Simulation summary

When LuPdSn (P-62m) is calculated with r2SCAN meta-GGA, the optical dielectric constant (real part, 633 nm) is -2.6 and the Im(ε) at 633 nm is 20.

We ran r2SCAN meta-GGA on AlAu₇ (Fm3̄m) and found that its optical dielectric constant (real part, 633 nm) is -11 and its Im(ε) at 633 nm is 8.1.